## α-cristobalite SiO2(101) with 4.9 NH2 per nm², etch step (*O)3Si(NH2) + HF(g) + HF(g) → (*O)2SiF(NH2) + *OH + HF(g) (HF breaking the Si-O back bond, with a second HF as the proton's relay), 1.63 nm² cell
HSE06-D3(BJ)//r2SCAN+rVV10 with a CCSD(T) cluster correction results
remark: not checked against measurements; the surface is metastable, as it has a lower form
simultaneous adsorption energy of both reactant molecules (below zero when bound): -1.28 eV
overall reaction energy (isolated reactants to isolated products): 0.47 eV
reaction energy ΔE_r (free reactants to adsorbed products, desorption excluded): -0.09 eV